PBE0-D3(BJ)//ωB97X-D3(BJ) run on the reactant complex of the gas-phase protolysis NbBr5 + H2O2 → Nb(OOH)Br4 + HBr, singlet (remark: not checked against measurements) finished: 298 K enthalpy referenced to the isolated reactants = -56.3 kJ/mol